Calculated properties

When electrons as charge carriers in Cs2H6TeO6Cl2 (P2_1/c) is calculated with HSE06 + spin-orbit coupling, the Seebeck coefficient at 300 K (doping 1e+21 per cm³) is -20 μV/K. When the 193Ir Mössbauer spectrum of Y3RuIr2 (P-3m1) is calculated with r2SCAN, the quadrupole splitting (Ir) is 0.01 mm/s. When In4SnBi (Pmma) is calculated with r2SCAN, the energy above hull is 53 meV/atom. We ran r2SCAN on Ga2MnSeS3 (P1) and found that its rms displacement at 298 K (Mn, a) is 0.110 Å, its rms displacement at 298 K (Mn, b) is 0.106 Å, its rms displacement at 298 K (Mn, c) is 0.116 Å, its rms displacement at 298 K (Ga, a) is 0.103 Å, its rms displacement at 298 K (Ga, b) is 0.103 Å and its rms displacement at 298 K (Ga, c) is 0.098 Å. We ran r2SCAN on IrLaGe2 (Cmcm) and found that its quadrupole coupling size (Ir) is 79.6 MHz and its highest NQR line (Ir) is 43.0 MHz. We ran r2SCAN + spin-orbit coupling on MnP2S6 (C2/c) and found that its orbital moments (spins along [−0.71 0 1], Mn) is 0.005 μB and its orbital moments (spins along b, Mn) is 0.005 μB. We ran r2SCAN with HSE06 band edges on W at the Nb position (WNb) in Pb2NbO8Se2Cl (P2_1) (at the allowed chemical potentials that minimize its formation energy) (remark: further charges may be stable) and found that its formation energy with Fermi level at valence band top (charge +1) is -1.85 eV and its formation energy with Fermi level at valence band top (charge -1) is 4.90 eV. We ran r2SCAN on the Mössbauer hyperfine parameters of 193Ir in IrLaCaO6 (P-31c) and found that its quadrupole splitting (Ir) is 1.66 mm/s, its field gradient Vzz (Ir) is 10.7 ×10²¹ V/m² and its field gradient's asymmetry (Ir) is 0.00. We ran r2SCAN+rVV10 on hexagonal SrAgP(10-10) covered by cubic ScNiSb(100) and found that its work of separation is 1.45 J/m² and its interface dipole is 0.28 eV. We ran HSE06 + spin-orbit coupling on electrons as charge carriers in NiNb2Se2S4 (C2/m) and found that its Seebeck coefficient at 600 K (doping 1e+18 per cm³) is -6 μV/K, its Seebeck coefficient at 600 K (doping 1e+19 per cm³) is -6 μV/K and its Seebeck coefficient at 600 K (doping 1e+21 per cm³) is -3 μV/K. We ran HSE06 + spin-orbit coupling on holes in AgCu2SbSe4 (I-42m) and found that its highest power factor over relaxation time (300 K) is 9.5 ×10¹⁰ W/(m K² s), its highest power factor over relaxation time (600 K) is 34 ×10¹⁰ W/(m K² s) and its highest power factor over relaxation time (900 K) is 61 ×10¹⁰ W/(m K² s). When Cs2CoCrS4 (Fddd) is calculated with HSE06, the computed least direct gap is 1.17 eV.